Calculated properties

compound & space group & case & method & formation energy [eV] \\
\hline
CdSnBi2 intermetallic & I-42d & neutral V_Sn, 32-atom cell, chemical potentials of the pure elements & r²SCAN & 1.6 \\